DFT results

When a free-standing (010) film of 3 cation layers cut from θ (C2/m) Al2O3 (indexed on a 11.8 × 2.9 × 5.6 Å cell, bare) is calculated with PBEsol on r2SCAN+rVV10 geometries (remark: not checked against measurements), the energy of the crystal that it was cut from relative to the bulk α (corundum, R-3c) phase is 94.7 meV per cation.